amorphous InGaZnO4 generated with a cooling rate of 270 K/ps, O atom (bonded to 2 In and 1 Ga at 1.86 to 2.16 Å), undefected host, quenched structure no. 3 by r2SCAN (remark: such values missed their lab check; a learned potential made the glass) → C_Q (e²qQ/h) of ¹⁷O 5.46 MHz, electric field gradient asymmetry parameter 0.60